Simulation summary

With r²SCAN, we obtain for Nb5Ga4 intermetallic (space group P63/mcm) a shear modulus μ of 100 GPa, a Young's modulus E of 252 GPa, a Poisson ratio of 0.26, a density ρ of 8.28 g/cm^3, a B of 171 GPa and a universal anisotropy index (5G_V/GR + KV/KR − 6) of 0.05.
With r²SCAN, we obtain for cobalt nickel antimonide (CoNiSb4) (space group P2/m) a shear modulus μ of 51.7 GPa, a Young's modulus E of 133 GPa, a Poisson ratio of 0.28, a density ρ of 8.09 g/cm^3, a B of 101 GPa and a universal anisotropy index (5G_V/GR + KV/KR − 6) of 3.1.
With r²SCAN, we obtain for Y8Se3S4 (space group C2/m) a shear modulus μ of 41.8 GPa, a Young's modulus E of 107 GPa, a Poisson ratio of 0.28, a density ρ of 5.07 g/cm^3, a B of 82.6 GPa and a universal anisotropy index (5G_V/GR + KV/KR − 6) of 1.7.
Calculations on copper rhodium selenide (CuRhSe2) (space group R-3m) with r²SCAN yield a shear modulus μ of 22.1 GPa, a Young's modulus E of 61.2 GPa, a Poisson ratio of 0.39, a density ρ of 6.38 g/cm^3, a B of 83.2 GPa and a universal anisotropy index (5G_V/GR + KV/KR − 6) of 5.6.